With DFT-r2SCAN, we obtain for Ca₅TaSb₃O₁₅ [P3m1] an electron effective mass of 0.44 m₀.

Calculations on CsCrTe2 [R3m] with WC yield an electron effective mass of 0.33 m₀.